WTe2 [C2/m] / r2SCAN+rVV10 / elastic constant (C46): -10.3 GPa
Sr10MgRu4O20 [I4/m] / r2SCAN / elastic constant (C11): 242 GPa / elastic constant (C12): 87.2 GPa / elastic constant (C13): 76.2 GPa / elastic constant (C33): 241 GPa / elastic constant (C44): 66.8 GPa / elastic constant (C66): 85.7 GPa
Mg2Ni2In3 [C2/m] / r2SCAN / elastic constant (C44): 47.2 GPa / elastic constant (C55): 35.0 GPa / elastic constant (C66): 21.8 GPa / elastic constant (C15): -3.9 GPa / elastic constant (C25): 3.0 GPa / elastic constant (C35): 21.5 GPa
orthorhombic GdInO3 / r2SCAN / elastic constant (C11): 310 GPa / elastic constant (C12): 133 GPa / elastic constant (C13): 132 GPa / elastic constant (C22): 193 GPa / elastic constant (C23): 116 GPa / elastic constant (C33): 259 GPa
SrCuAuSi2 [I-4m2] / r2SCAN / elastic constant (C11): 167 GPa / elastic constant (C12): 38.2 GPa / elastic constant (C13): 68.9 GPa / elastic constant (C33): 173 GPa / elastic constant (C44): 62.7 GPa / elastic constant (C66): 38.5 GPa
Ti3Mo [Immm] / r2SCAN / elastic constant (C11): 233 GPa / elastic constant (C12): 103 GPa / elastic constant (C13): 88.6 GPa / elastic constant (C22): 202 GPa / elastic constant (C23): 103 GPa / elastic constant (C33): 193 GPa
ScHfNi2 [Amm2] / r2SCAN / elastic constant (C44): 26.2 GPa / elastic constant (C55): 51.5 GPa / elastic constant (C66): 64.4 GPa
BaCuTiS3 [Cmcm] / r2SCAN / elastic constant (C11): 129 GPa / elastic constant (C12): 46.1 GPa / elastic constant (C13): 34.5 GPa / elastic constant (C22): 106 GPa / elastic constant (C23): 36.5 GPa / elastic constant (C33): 148 GPa
LiFePO4 [Pnma] / r2SCAN+U / elastic constant (C11): 147 GPa / elastic constant (C12): 71.7 GPa / elastic constant (C13): 60.5 GPa / elastic constant (C22): 205 GPa / elastic constant (C23): 49.1 GPa / elastic constant (C33): 186 GPa
epsilon-InSe [P-6m2] / r2SCAN+rVV10 / elastic constant (C11): 70.7 GPa / elastic constant (C12): 24.7 GPa / elastic constant (C13): 12.6 GPa / elastic constant (C33): 32.2 GPa / elastic constant (C44): 9.9 GPa
Ca2PdN [Cmcm] / r2SCAN / elastic constant (C11): 98.2 GPa / elastic constant (C12): 40.5 GPa / elastic constant (C13): 41.5 GPa / elastic constant (C22): 97.6 GPa / elastic constant (C23): 37.1 GPa / elastic constant (C33): 130 GPa
BaAg2GaF8 [P-1] / r2SCAN / elastic constant (C44): 19.3 GPa / elastic constant (C55): 15.8 GPa / elastic constant (C66): 15.1 GPa / elastic constant (C14): 0.6 GPa / elastic constant (C15): -8.7 GPa / elastic constant (C16): -9.7 GPa
CaBiGaB2O7 [Cmm2] / r2SCAN / elastic constant (C11): 290 GPa / elastic constant (C12): 105 GPa / elastic constant (C13): 95.8 GPa / elastic constant (C22): 273 GPa / elastic constant (C23): 85.9 GPa / elastic constant (C33): 245 GPa
LaRuIn [C2/m] / r2SCAN / elastic constant (C44): 38.7 GPa / elastic constant (C55): 37.4 GPa / elastic constant (C66): 39.7 GPa / elastic constant (C15): 3.2 GPa / elastic constant (C25): 6.8 GPa / elastic constant (C35): -18.0 GPa
Sr3IrO6 [P2_1/c] / r2SCAN / elastic constant (C46): 9.0 GPa
YInS3 [P2_1/m] / r2SCAN+rVV10 / elastic constant (C11): 52.4 GPa / elastic constant (C12): 19.0 GPa / elastic constant (C13): 32.9 GPa / elastic constant (C22): 80.1 GPa / elastic constant (C23): 28.7 GPa / elastic constant (C33): 70.4 GPa
Ba2RuF8 [C2/m] / r2SCAN (remark: elastically unstable) / elastic constant (C44): 8.6 GPa / elastic constant (C55): 30.8 GPa / elastic constant (C66): 3.0 GPa / elastic constant (C15): -3.9 GPa / elastic constant (C25): 13.6 GPa / elastic constant (C35): 2.2 GPa
Co2P2O7 [P2_1/c] / r2SCAN+U / elastic constant (C11): 185 GPa / elastic constant (C12): 103 GPa / elastic constant (C13): 87.1 GPa / elastic constant (C22): 208 GPa / elastic constant (C23): 105 GPa / elastic constant (C33): 139 GPa
C6H8ClCuN2 [C2/c] / r2SCAN+rVV10 / elastic constant (C44): 4.3 GPa / elastic constant (C55): 8.6 GPa / elastic constant (C66): 6.5 GPa / elastic constant (C15): 0.4 GPa / elastic constant (C25): 0.0 GPa / elastic constant (C35): -11.7 GPa
Eu5Ru2O12 [C2/m] / r2SCAN / elastic constant (C44): 49.4 GPa / elastic constant (C55): 62.4 GPa / elastic constant (C66): 56.2 GPa / elastic constant (C15): 5.5 GPa / elastic constant (C25): -5.5 GPa / elastic constant (C35): 2.8 GPa
Ca5MnS6 [C2/m] / r2SCAN / elastic constant (C44): 46.1 GPa / elastic constant (C55): 46.9 GPa / elastic constant (C66): 41.1 GPa / elastic constant (C15): -7.6 GPa / elastic constant (C25): 6.6 GPa / elastic constant (C35): -0.4 GPa
Y4Al2P [C2/m] / r2SCAN / elastic constant (C11): 70.3 GPa / elastic constant (C12): 60.5 GPa / elastic constant (C13): 42.8 GPa / elastic constant (C22): 72.5 GPa / elastic constant (C23): 57.3 GPa / elastic constant (C33): 119 GPa
CsLiCdP2O7 [Pmc2_1] / r2SCAN / elastic constant (C44): 18.0 GPa / elastic constant (C55): 27.6 GPa / elastic constant (C66): 30.1 GPa
NiRu4P3 [P63mc] / r2SCAN / elastic constant (C11): 358 GPa / elastic constant (C12): 218 GPa / elastic constant (C13): 178 GPa / elastic constant (C33): 324 GPa / elastic constant (C44): 132 GPa